Computed values

With HSE06, we obtain for ZnPt2Ag in I-4m2, No. 119 an E_form of -0.25 eV per atom.
Calculations on ordered Pb2SnSe0.5S0.5Te2 in C2, No. 5 with r2SCAN yield an E_form of -0.46 eV per atom.
With PET-OMAD-S (machine-learned potential), we obtain for Sn4S5 in I4/m, No. 87 an E_form of -0.44 eV per atom.
Calculations on full-Heusler Fe2TiGe in Fm-3m, No. 225 with SCAN yield an E_form of -0.48 eV per atom.
With HSE06, we obtain for ZnCd5 in P-6m2, No. 187 an E_form of 0.02 eV per atom.
Calculations on PbCu2SiSe2Te2 in C2 with PET-MAD-S 1.6 (machine-learned potential) yield an E_form of -0.25 eV per atom.
Calculations on ordered Cd0.5Mg0.5S0.5Te0.5 in Pmm2, No. 25 with PET-OMAD-S (machine-learned potential) yield an E_form of -0.78 eV per atom.
With LDA, we obtain for Pd4InCa3 in Im-3m, No. 229 an E_form of -0.71 eV per atom.